Simulation summary

rev-vdW-DF2 run on BiGeScTe₄ in No. 160 finished: volume per atom = 30.5 A^3/atom